Compound  Space group  Case  Functional  Isotropic ¹¹B hyperfine coupling a [MHz]  Axial ¹¹B hyperfine coupling b (A∥ = a + 2b) [MHz]  Quadrupole coupling eQVzz/h of ¹¹B [MHz]  Net spin on the atom (in its Voronoi cell) [electrons]
BN  F4̄3m, No. 216  boron-site vacancy, charge -2, spin 1/2, about C3v symmetry, nucleus: B with 4 N at 1.52 to 1.59 Å, 1.52 Å from the atom with the most spin, mean of 3 alike  DD-PBE0 on HSE06 geometries  -18.7  2.93  0.53  -0.006
4H-SiC  P63mc  B on C's site, 4H polytype, charge 0, spin 1/2, on the quasi-cubic site of C, about C1 symmetry, nucleus: B with 4 Si at 1.92 to 1.99 Å, part of the defect and with the most spin  DD-PBE0 on HSE06 geometries  7.54  21.5  1.87  0.300